tetragonal W₂Pt [#140] by EAM (force field) => Voigt–Reuss–Hill shear modulus 118.0 GPa, polycrystalline Young's modulus (Hill) 316.8 GPa, C11 435.1 GPa, C12 290.3 GPa, C13 263.6 GPa, C33 524.0 GPa
cubic Rb₂HgTe [#225] by DFT (LDA) => V/N 35 Å³ per atom
Ga3BP4 [Amm2] by v2-sregTM => theoretical band gap 1.0 eV
trigonal CsAgSeF₆ [#149] by PBEsol+D3(BJ) (remark: doubtful) => electron effective mass m* 1.51 m_e
tetragonal TaNi [#129] by HISS (remark: without LO-TO splitting) => maximum zone-center phonon frequency (no LO-TO splitting) 243 1/cm
cubic KSrRhH₆ [#216], biaxial ε∥ = +3%, (110) plane by DFT-r2SCAN => wavenumber of the lowest-lying optical phonon at the Brillouin zone centre (negative if imaginary) 104.5 1/cm, direction-averaged optical dielectric constant 3.332, isotropically averaged refractive index n(λ → ∞) 1.825
CoPt3Al4 [R3] by PBEsol+SOC => theoretical band gap 0.0 eV
rock-salt YN [Fm-3m], +3.6% shear strain between [001] and [110] by DFT-PBEsol => theoretical band gap 0.0 eV; vs expt.: unstrained YN (Fm-3m): band gap 1.5 eV
cubic IrRh₃In₄ [#229] by TM => V/N 16 Å³ per atom
monoclinic YSeO₃F [#11] by DFT-r2SCAN => wavenumber of the lowest-lying optical phonon at the Brillouin zone centre (negative if imaginary) 49.28 1/cm
Mn2GaSi [P4/mmm] by DFT-HSE06 => D(E) averaged from about 0.2 eV below to about 0.2 eV above EF 0.413 states/eV per atom, spin polarization P close to the Fermi level -30.01 %, largest on-site spin moment 4.249 μ_B
rhombohedral Ga₇P₂As₄Sb [#160] by DFT-r2SCAN (remark: without LO-TO splitting) => maximum zone-center phonon frequency (no LO-TO splitting) 370 1/cm